Within DFT (r2SCAN), substitutional P on the Cu site at the coincidence-site interface of Al-terminated θ-CuAl₂(001) and N-terminated WC-structured TaN(0001) (preferred site, area per solute 1.08 nm², surface cell ratio 3:15, relative rotation 15°, residual TaN strain 0.1% / -3.7%) (remark: an idealized interface, with no sites tried inside the TaN) is found to have a shortest P-Cu distance from the solute of 2.29 Å, a shortest P-Al distance from the solute of 2.48 Å and a Voronoi volume of the P solute of 14.8 Å³.